Computed values

[DFT-r2SCAN] Ca2Co5Ge4 (space group Fmmm): avg. Bader charge (Ca) = 1.41 e, avg. Bader charge (Co) = -0.30 e, avg. Bader charge (Ge) = -0.33 e
[r2SCAN+rVV10] K₃TlBr₄ (space group I4/mmm, #139): avg. Bader charge (K) = 0.84 e, avg. Bader charge (Tl) = 0.65 e, avg. Bader charge (Br) = -0.79 e